Ca2RuCu3Ge4 (space group P-4m2); r2SCAN; Pugh ratio (K/G): 2.35
BaHg2F6 (space group P-31m); r2SCAN; Vzz(Hg): 7.80 ×10²¹ V/m²; asymmetry parameter of the electric field gradient at Hg: 0.00